Cd-doped AlSb (F-43m, 5.4×10²⁰ cm⁻³, 3.12% of Al sites substituted), periodic array of neutral dopants, at the undoped r2SCAN+rVV10 lattice, no spin-orbit coupling / TASK on r2SCAN geometries (remark: not checked against measurements) / hole Fermi energy measured down from the top of the valence band 0.161 eV / energy difference between the conduction band edge and the Fermi level (E_c − E_F) 2.172 eV
indium zinc oxide (amorphous, 1 In per 2 Zn), O atom (bonded to 2 In and 1 Zn; 3.15 Å from the defect) at an O vacancy holding one H (charge +1; as H on metal; the missing O was bonded to 4 Zn; nearest metals Zn at 1.9 Å, Zn at 1.9 Å, Zn at 2.4 Å, Zn at 3.1 Å and Zn at 3.2 Å) / HSE06 on r2SCAN geometries (remark: such values missed their lab check; a learned potential made the glass) / electric quadrupole coupling constant C_Q of the O-17 nucleus 4.37 MHz
intermetallic ScAl in Pm-3m, sulfur in an interstitial position, most stable site, S next to 2 Al and 4 Sc / r2SCAN / minimum S-Al distance 2.22 Å / minimum S-Sc distance 2.43 Å / shortest distance from S to any Al site of the undistorted host lattice 1.69 Å
bare Rh(111) surface, reaction RuO4 → RuO3* + O* (dissociative adsorption), 0.99 nm² cell / rev-vdW-DF2//r2SCAN+rVV10 (remark: not checked against measurements; its electronic state is in doubt; r2SCAN+rVV10's magnetism here may be an artefact) / energy of adsorption before reaction, with negative values for bound states -2.93 eV / reaction energy relative to the separated reactants -3.30 eV / reaction energy ΔE, separated reactants → product, at the most favorable site found -3.68 eV
atomic H adsorbed on Ru(0001) precovered with 1.9 cod per nm², 1.59 nm² cell, cod: 1,5-cyclooctadiene / rev-vdW-DF2 / shortest H-Ru distance (adsorbate H, surface Ru) 1.90 Å
the gas-phase insertion TaH3Cp2 + SiCl2 → TaH2(SiHCl2)Cp2 / PW6B95-D3(BJ)//ωB97X-D3(BJ) (remark: the same calculation in ωB97M-V missed its lab check on activation energies) / enthalpy barrier at 298 K with respect to the free reactants on the singlet potential energy surface -65.6 kJ mol⁻¹
Sc in place of one Si atom in the top plane of the Co/Si-terminated CoSi2(110) surface / rev-vdW-DF2 (remark: this method missed its lab check on pure metals) / substitution energy E_sub (Sc on the Si site, elemental solid reference states) -0.66 eV / E_seg (vs. equivalent site 3.8 Å deep, negative when this site is preferred) -0.84 eV
indium gallium oxide (amorphous, 2 In per 1 Ga), O atom (bonded to 2 In and 1 Ga; 3.52 Å from the defect) at an O vacancy holding one H (charge +1; as H on metal; the missing O was bonded to 3 In and 1 Ga; nearest metals In at 2.2 Å, In at 2.2 Å, In at 2.2 Å, Ga at 2.3 Å and Ga at 4.0 Å) / r2SCAN (remark: such values missed their lab check; a learned potential made the glass) / electric quadrupole coupling constant C_Q of the O-17 nucleus 5.10 MHz / EFG tensor asymmetry 0.16
CdF2(111), reaction Cd(acac)2* → Cd vacancy + Cd(acac)2(g) at a top Cd atom (originally bonded to 7 F), 1.50 nm² cell / HSE06-D3(BJ)//r2SCAN+rVV10 (remark: not checked against measurements) / energy cost of releasing the etch product from the surface into the gas phase 3.40 eV
monoclinic hafnium(IV) oxide in P21/c, aluminum–titanium complex (Al_Hf–Ti_Hf), charge 0, spin 1/2, about C1 symmetry, nucleus: O with 3 Hf at 2.02 to 2.16 Å, 2.97 Å from the atom with the most spin / HSE06 (remark: a lower, rearranged state exists) / isotropic ¹⁷O HFCC -3.06 MHz / axial component of the ¹⁷O hyperfine tensor, (A∥ − A_iso)/2 -3.58 MHz / nuclear quadrupole coupling constant of ¹⁷O -0.87 MHz / asymmetry parameter of the electric-field-gradient (EFG) tensor 0.50 / Voronoi spin population of the atom 0.019 electrons / s contribution to the site's PAW-sphere spin magnetisation 0.001 electrons
monolayer of MoS2, then modified (added H: 8.6 per nm²), recoil ejection of H2S from the surface, kick along the outward normal to the group H2S as a whole, which has 1 S-Mo bond to the surface and whose S lies 0.66 Å below the highest atom, 1.40 nm² cell at 0 K, one trajectory after a recoil of 0.1942 eV / r2SCAN molecular dynamics / displacement of the most displaced slab atom as the departing H2S clears the surface 1.49 Å
H-terminated 4H-SiC(11-20), reaction SiH2Cl2(g) + H* → SiH2Cl* + HCl(g) (exchange with a surface group; the molecule's Si atom gives one of its own H atoms to the leaving group, and takes the surface's) at a surface Si atom, 1.07 nm² cell / transition-state theory on HSE06-D3(BJ)//r2SCAN+rVV10 (remark: not checked against measurements; a lower path may exist) / log10 of the pseudo-first-order rate constant (s⁻¹) for reaction of a free site with the gas at 1 Torr and 1100 °C -4.6 / log10 of the pseudo-first-order rate constant (s⁻¹) for reaction of a free site with the gas at 1 Torr and 1350 °C -3.3 / log10 of the pseudo-first-order rate constant (s⁻¹) for reaction of a free site with the gas at 1 Torr and 1600 °C -2.3 / base-10 log of the elementary-step rate constant, in s⁻¹, from the adsorbed initial state at 1100 °C 4.3
rearranged form of bare β-Si3N4(0001), after adsorbing 9.3 H per nm², removal of one surface atom as NH3(g), 1.50 nm² cell / r2SCAN+rVV10 (remark: not checked against measurements; a rebuilt layer, which a real surface needn't reach; an upper bound) / ΔE_rem (minimum over sites found, any ligands supplied by the surface) 5.45 eV
reaction ZrF4(PH3)(g) + e⁻ → ZrF3(PH3)(g) + F⁻(g) / CCSD(T)//ωB97X-D3(BJ) (remark: not checked against measurements) / thermochemical threshold at 0 K 3.44 eV
near-interfacial Si-site C in the Al2O3/4H-SiC(0001) system, 1.0 Å into the 4H-SiC from interface 1, the Si face, (0001), of 4H-SiC against Al2O3, at a site bonded to 3 C + 1 O / HISS (remark: one site in one model; includes a wider rearrangement of the stack; the same calculation in HSE06 missed its lab check) / E_t − E_v (+2/0), 4H-SiC 0.22 eV
gallium zinc oxide (amorphous, 1 Ga per 2 Zn), O atom (bonded to 4 Zn; 3.83 Å from the defect) at interstitial H (charge +1; as a hydroxyl; nearest metals Zn at 2.4 Å, Ga at 2.4 Å, Zn at 2.5 Å, Zn at 2.7 Å and Ga at 2.9 Å) / HSE06 on r2SCAN geometries (remark: such values missed their lab check; a learned potential made the glass) / electric quadrupole coupling constant C_Q of the O-17 nucleus 4.34 MHz